DFT results

Task: estimate the r2SCAN+rVV10 result for the band of the bend of OH bonded to two Hf (the 3rd highest in wavenumber of 4 such; 4 modes per cell) at the reacting site after the step O-H* + HfCl4 → O-HfCl3* + HCl on hydroxylated m-HfO2(001) (7.6 μ-OH per nm²) (1.1 nm² supercell) (remark: such values missed their lab check in r2SCAN+rVV10; the product may have lower forms).
Answer: lowest harmonic normal-mode frequency within the band 747 cm-1, highest harmonic normal-mode frequency within the band 779 cm-1, harmonic vibrational wavenumber for light polarised along the surface normal 747 cm-1 and harmonic wavenumber for an electric field parallel to the surface 753 cm-1

Q: What does r2SCAN+rVV10 give for the band of the antisymmetric deformation of CH3 bonded to Si (10 modes per cell) at the reacting site after the step O-H* + SiMe3(NMe2) → O-SiMe3* + HNMe2 on (101) face of α-cristobalite SiO2 bearing 2.4 –OSi(CH3)3 and 2.4 –OH groups per square nanometer (1.6 nm² supercell) (remark: such values missed their lab check in r2SCAN+rVV10; one of several forms of this termination; the product may have lower forms)?
A: The lowest harmonic normal-mode frequency within the band is 1425 cm-1, the highest harmonic normal-mode frequency within the band is 1462 cm-1, the harmonic vibrational wavenumber for light polarised along the surface normal is 1452 cm-1 and the harmonic wavenumber for an electric field parallel to the surface is 1442 cm-1.

Q: What does r2SCAN+rVV10 give for the band of the antisymmetric deformation of CH3 bonded to C (mixed with the scissor of CH2 bonded to two C; 3 modes per cell) at the reacting site after the step N-H* + Si(nPr)(OMe)3 → N-Si(nPr)(OMe)2* + MeOH on β-Si3N4(0001) surface terminated with 6.0 NH2 and 6.0 NH per nm² (1.5 nm² supercell) (remark: such values missed their lab check in r2SCAN+rVV10; the product may have lower forms)?
A: The lowest harmonic normal-mode frequency within the band is 1478 cm-1 and the highest harmonic normal-mode frequency within the band is 1494 cm-1.

Q: What does r2SCAN+rVV10 give for the band of the antisymmetric deformation of CH3 bonded to O (4 modes per cell) at the reacting site after the step Si-H* + SiPh(OMe)3 → Si-SiPh(OMe)2* + MeOH on H-terminated Si(100)-(2×1) (one H per dimer atom) (1.2 nm² supercell) (remark: the product may have lower forms)?
A: The lowest harmonic normal-mode frequency within the band is 1469 cm-1 and the highest harmonic normal-mode frequency within the band is 1490 cm-1.